DFT results

Si (space group Fd-3m), interstitial Si at the Frank partial of vacancy type, Burgers vector 1/3⟨111⟩, line along ⟨110⟩, fault plane (111), core structure: 5/7 ring, with every atom fourfold, one defect per 15.4 Å of line
functional: r²SCAN
remark: this method missed its lab check; may include the metastable core's own relaxation
binding energy to the dislocation (positive = attractive) at a Fermi level 0.15 eV above the VBM: 2.34 eV
binding energy to the dislocation (positive = attractive) at a Fermi level 0.54 eV above the VBM: 2.93 eV

amorphous Al2O3 surface with 7.2 OH groups per nm², band of the Al-O stretch of OH bonded to Al (mixed with the antisymmetric Al-O stretch of OH bonded to three Al; the 3rd highest in wavenumber of 3 such; one mode per cell), computational cell 1.1 nm² in area
functional: rev-vdW-DF2
remark: such values missed their lab check in r2SCAN+rVV10; one small patch, and a learned potential made the glass; less sure, as it couples to atoms that were held
vibrational frequency in the harmonic approximation: 656 cm⁻¹

unsupported (10-11) film of hexagonal (P-3m1) La2O3, 6 cation layers thick, indexed using lattice parameters 3.9, 3.9 and 6.1 Å, 2×1 simulation cell, 3 HF per 55 Å² added to each of the two surfaces
functional: r2SCAN+rVV10
remark: not checked against measurements
in-plane surface stress τ in the direction of the 7.86 Å cell vector (positive in tension): 1.28 N/m
diagonal component of the surface stress tensor perpendicular to the 7.86 Å lattice vector (tension taken as positive): 0.60 N/m
magnitude of the shear component of the surface stress along the 7.86 Å axis: 0.13 N/m

near-interface F-decorated C_Si defect in the polar-face SiO2/4H-SiC stack, in the 4H-SiC, 3.2 Å away from interface 1 with SiO2, Si face (0001)
functional: HSE
remark: one site in one model; its depth differs with its charge; this method missed its lab check
thermodynamic transition level ε(+1/0) relative to the 4H-SiC valence band maximum: 1.78 eV
thermodynamic transition level ε(0/-1) relative to the 4H-SiC valence band maximum: 2.64 eV

reaction CoCp(CO)2* → Co(CO)2* + (Cp)* on Si-terminated CoSi2(111) precovered with 16.1 Si per nm², slab area 1.49 × 10⁻¹⁴ cm² per cell
functional: rev-vdW-DF2
remark: DFT didn't follow the whole path
stretched Co-C bond length in the TS geometry (bond breaking): 1.99 Å
abs(ν_imag) at the TS, rigid slab: 81 cm⁻¹
q_ads(TS), net Bader charge: -1.04 e
ZPE correction to the forward barrier: -0.06 eV

a-InGaZnO (In:Ga:Zn = 1:1:2), Zn atom (bonded to 4 O; 3.72 Å from the defect) at an O vacancy (charge +2; the missing O was bonded to 1 Ga and 3 Zn; nearest metals Zn at 2.2 Å, Zn at 2.3 Å, Zn at 2.3 Å, Ga at 2.7 Å and Zn at 3.2 Å)
functional: r²SCAN
remark: not checked against measurements; a learned potential made the glass; without the cell's charged background, about 0.2 eV higher per unit of positive charge; with the core hole its sign may differ
Zn 1s binding energy shift in the initial-state approximation, relative to the Zn mean in the pristine film: -0.01 eV
Zn 1s BE shift (initial state only, same atom, defective minus pristine): -0.02 eV

anatase TiO2 (I41/amd) with F on 1.56% of the O sites (9.1×10²⁰ cm⁻³), periodic array of neutral dopants, at the undoped r2SCAN lattice, no spin-orbit coupling
functional: LAK on r2SCAN geometries
remark: the same calculation in HSE06 missed its lab check
Fermi energy E_F above the valence-band maximum (VBM): 3.117 eV
optical effective mass of electrons m*_opt: 0.928 mₑ
intraband plasma frequency: 1.17 eV

rhombohedral Bi2Te3 (space group R-3m), point defect Pt_{Bi}
functional: HSE
remark: spin-orbit coupling matters here, and is left out; less sure for a partly filled d or f shell; this method missed its lab check
(1+/1−) defect level above the top of the valence band: 0.64 eV
(1+/1−) defect level below the bottom of the conduction band: 0.23 eV